DFT results

## ZrAu₃Al₂ [P6₃/mmc]
r²SCAN results
absolute value of the nuclear quadrupole coupling constant of aluminum: 6.33 MHz
max. NQR freq. (Al): 1.90 MHz